| Formula | Space group | Case | Theory | Remark | Result |
|---|---|---|---|---|---|
| CaLaSe$_2$ | I4$_1$/amd | Br atom occupying a Se lattice site, substituted fraction x = 1/16 | optB88-vdW | - | DOS within ~0.4 eV of E$_F$ 0.360 states/eV per atom |
| Sr2Pd2Ag | P4/mbm | Zn substituting for Pd, 1 in 12 | DFT (PBEsol) | - | DOS within ~0.4 eV of E$_F$ 0.442 states/eV per atom |
| SrMgZn$_2$ | R$\bar{3}$m | (11$\bar{2}$0) slab, 9.2-Å-thick slab | DFT-LDA | - | DOS within ~0.2 eV of E$_F$ 0.596 states/eV per atom |
| Cr5Co | Cmmm | - | r2SCAN meta-GGA | doubtful | DOS within ~0.2 eV of E$_F$ 0.524 states/eV per atom; spin polarization near the Fermi level 66.08 %; maximum site-projected spin moment 2.074 Bohr magnetons |
| Hf$_3$CN$_2$ | P4/mmm | neutral vacancy on the N sublattice (site 2 of 3), 48-atom supercell, elemental reference states | PET-OMAD-S (machine-learned potential) | - | formation energy E$_f$ 3.6 eV |
| WTiSiC3 | P3m1 | - | DFT (PBEsol) | - | DOS within ~0.2 eV of E$_F$ 0.377 states/eV per atom; C$_{11}$ 342.3 GPa; C$_{12}$ 145.6 GPa; C$_{13}$ 131.9 GPa; C$_{33}$ 400.8 GPa; C$_{44}$ -4.93 GPa |
| Mg2YAg | Cmcm | neutral Ag-on-Mg antisite, 32-atom cell | r2SCAN meta-GGA | - | mean outward NN displacement Δr around the defect -0.040 Å; greatest distance moved by any host atom 0.101 Å |
| Ca$_4$Cu | P$\bar{1}$ | Ag atom occupying a Cu lattice site, substituted fraction x = 1/6 | DFT (PBEsol) | - | ΔE$_{sub}$ -0.5 eV |
| HfZr$_2$Ti$_3$N$_6$ | P2/m | B atom occupying a N lattice site (next to 4 Ti and 2 Zr), substituted fraction x = 1/12 | r2SCAN meta-GGA | - | DOS within ~0.4 eV of E$_F$ 0.385 states/eV per atom |
| MoNi2Si2 | P4/mbm | Zn substituting for Si, 1 in 12 | DFT (PBEsol) | - | ΔE$_{sub}$ 1.2 eV |
| Mn$_3$GaVSe$_8$ | R3m | neutral vacancy on the Se sublattice (next to 3 Mn), supercell size: 26 atoms | DFT (PBEsol) | doubtful | mean outward NN displacement Δr around the defect 0.096 Å; greatest distance moved by any host atom 0.159 Å |
| ScHfTaO$_6$ | P4$_2$nm | neutral vacancy on the Ta sublattice, supercell size: 36 atoms | DD-RSH-CAM | - | calculated energy gap between occupied and unoccupied states 2.934 eV; total spin moment per cell 5 Bohr magnetons; maximum site-projected spin moment 1.315 Bohr magnetons |